DFT results

Crystal & Symmetry & Theory & Electron effective mass [m0] \\
\hline
Cs$_{3}$KH$_{4}$O$_{4}$ & #1 & DFT-r2SCAN & 0.40 \\
Cs$_{2}$Ag$_{2}$SeTe & #99 & mBJ & 0.29 \\